ScIn2Cu3O6 (C2/m) was studied in DFT (r2SCAN), where its mixing enthalpy with respect to R3̄m ScCuO₂ and R3̄m InCuO₂ equals 19.57 meV per atom.